{"formula": "amorphous InGaO_x (In/Ga = 3/1)", "case": "O atom (bonded to 4 In at 2.14 to 2.25 Å), quenched sample no. 5, free of defects", "xc": "LAK on r2SCAN geometries", "remark": "such values missed their lab check; a learned potential made the glass", "quadrupole coupling C_Q of ¹⁷O [MHz]": -1.46}
{"formula": "HfSiO4", "sg": "I41/amd", "case": "B on Si's site next to a vacancy of O, charge 0, spin 1/2, about Cs symmetry, nucleus: O with 1 Si at 1.63 Å and 2 Hf at 2.10 to 2.26 Å, 2.1 Å from the atom with the most spin", "xc": "HSE", "principal ¹⁷O hyperfine value (smallest in size) [MHz]": -23.8, "principal ¹⁷O hyperfine value (middle in size) [MHz]": -24.1, "principal ¹⁷O hyperfine value (largest in size) [MHz]": -27.8, "core-polarization part of the isotropic ¹⁷O hyperfine coupling [MHz]": 0.33}
{"formula": "Si diffusion along the Σ5 (210)[001] symmetric tilt grain boundary in fcc Rh", "xc": "GGA-PBEsol", "remark": "the same calculation in r2SCAN missed its lab check", "migration barrier of the pair of substitutional Si and a vacancy on Rh sites (along [001]) [eV]": 1.24, "migration barrier of the pair of substitutional Si and a vacancy on Rh sites (along [1-20]) [eV]": 1.85, "migration barrier of the Si interstitial or interstitialcy (along [001]) [eV]": 1.50, "migration barrier of the Si interstitial or interstitialcy (along [1-20]) [eV]": 2.42}
{"formula": "Si dangling bond back-bonded to three O atoms near the Si(001)/SiO₂ interface, model 2", "case": "2.6 Å into the amorphous SiO2 from interface 1, total charge 0, reaction: Si-F + H2O → Si-OH + HF", "xc": "HISS", "remark": "one path at one site in one model; not checked against measurements", "forward barrier [eV]": 1.64, "reverse barrier [eV]": 0.92, "reaction energy (final less initial state) [eV]": 0.72}
{"formula": "aluminum arsenide (AlAs)", "sg": "F4̄3m, cubic", "case": "uniaxial tension along [100] superimposed on a constant hydrostatic pressure of 4 GPa, other stress components relaxed, stress and strain relative to the hydrostatic state", "xc": "r²SCAN", "remark": "past the first instability in r2SCAN", "stiffness of the softest long-wavelength acoustic wave (at 27.5% tensile strain) [GPa]": -1.1, "stiffness of the softest long-wavelength acoustic wave (at 30% tensile strain) [GPa]": -2.2}
{"formula": "H-terminated Si₀.₅Ge₀.₅(100)-(2×1) with one H per dimer atom", "case": "etch step (*Ge)(*Si)Si(OH)2 + H2O(g) + H2O(g) → (*Si)Si(OH)3 + *GeH + H2O(g) (H2O breaking the Si-Ge back bond, with a second H2O as the proton's relay; once the site has reacted with 1 H2O), reacting Si with initial Si–O 1.64, 1.65 Å, Si–Si 2.36 Å and Si–Ge 2.40 Å, 2.40 Å bond cleaved, 1.22 nm² supercell", "xc": "HSE06-D3(BJ)//r2SCAN+rVV10", "remark": "not checked against measurements; one random arrangement of the alloy", "co-adsorption energy of both molecules before reaction (negative if bound) [eV]": -1.04, "reaction energy (from the separated reactants to the separated products) [eV]": -0.53, "reaction energy (from the separated reactants to the adsorbed products, before desorption) [eV]": -0.83, "desorption energy of the gaseous product [eV]": 0.30}
{"formula": "bilayer of GaSe-type Ga2SSe (Se-Ga-Ga-S from the bottom) on GaS in AbbA BccB stacking", "case": "stacking notation starts at the bottom, capitals mark anions, common in-plane lattice imposed on the layers", "xc": "rev-vdW-DF2 with spin-orbit coupling", "remark": "not checked against measurements", "valence band maximum relative to the vacuum above (at Γ) [eV]": -6.171, "share of the valence band maximum on layer 1 from the bottom [%]": 0.00, "share of the valence band maximum on layer 2 from the bottom [%]": 100, "conduction band minimum relative to the vacuum above (at Γ) [eV]": -4.471, "share of the conduction band minimum on layer 1 from the bottom [%]": 84, "share of the conduction band minimum on layer 2 from the bottom [%]": 16}
{"formula": "hydroxylated α-Al₂O₃(0001) (15.3 bridging OH/nm²)", "case": "In atom (bonded to 3 I, and to 3 O of the surface) of intact adsorbed InI3, adsorbed at an areal density of 0.73/nm²", "xc": "r2SCAN ΔSCF on r2SCAN+rVV10 geometries", "remark": "its lab check passed, but had no case like this; its calibration, in a metal, may not carry over", "core-level In 3d5/2 binding energy (from the vacuum level of the adsorbate-free surface, calibrated to one measured line) [eV]": 449.19}
{"formula": "•Ga≡N3 defect near the interface of SiO₂ on polar-face GaN", "case": "0.7 Å into the GaN from interface 1, the Ga face, (0001), of GaN against SiO2, total charge 0, reaction: among the atoms of Ga-F + H2O, a step that breaks Ga-F, Ga-O and Ga-O and forms Ga-O, Ga-O and Ga-F", "xc": "RPBE", "remark": "one path at one site in one model; not checked against measurements", "energy of the initial state relative to the neutral passivated site alone and H2O in the gas [eV]": 0.71, "energy of the final state relative to the neutral passivated site alone and H2O in the gas [eV]": -0.82}
{"formula": "N-on-C substitutional center near the interface of SiO₂ with the polar basal planes of 4H-SiC", "case": "Si-coordinated site (CN = 4) in 4H-SiC, d = 3.9 Å from interface 1, (0001) Si face in contact with SiO₂", "xc": "HSE", "remark": "one site in one model; one charge is only metastable; this method missed its lab check", "transition level above valence band of 4H-SiC (+1/-1) [eV]": 3.18, "transition level below conduction band of 4H-SiC (+1/-1) [eV]": -0.05, "transition level above valence band of amorphous SiO2 (+1/-1) [eV]": 5.31, "transition level below conduction band of amorphous SiO2 (+1/-1) [eV]": 2.16}
{"formula": "c-boron arsenide", "case": "beryllium–arsenic defect pair (Be_B–As_B), charge -1, atom: As with 3 B at 2.05 to 2.06 Å and 1 Be at 2.13 Å, 2.1 Å from the defect", "xc": "PBEsol ΔSCF on r2SCAN geometries", "remark": "such values missed their lab check; one k-point can split like atoms by about 0.3 eV", "core-level As 3d binding-energy shift (relative to the perfect crystal) [eV]": -0.88}
{"formula": "polar Pca2₁ ZrO₂ containing Tb on 18.8% of cation sites together with compensating O-site vacancies on 4.69% of O sites", "case": "stress-free, Zr₂₆Tb₆O₆₁ SQS supercell, one configuration", "xc": "GGA-PBEsol", "remark": "not checked against measurements; the polar phase is strongly distorted; a more distorted form of the stress-free polar phase is lower; 4f levels left out", "calculated band gap (counting any defect levels) [eV]": 3.5}